Within transition-state theory on HSE06-D3(BJ)//r2SCAN+rVV10, MoCl5 adsorbed on a full inhibitor layer of trimethoxy(phenyl)silane (bound by SiPh(OMe)3 + H* → SiC8H11O2* + CH4O; 2.1 per nm²) on a-SiO₂ with an OH site density of 4.1 sites/nm² (A = 1.45 nm², P = 10 Pa) (remark: not checked against measurements; one patch of a glass that a learned potential made; the slab has a lower form; with estimated vibrations) is found to have a common logarithm of the fraction of sites occupied by the intact molecule at equilibrium at 400 °C, disregarding reactions of -7.5.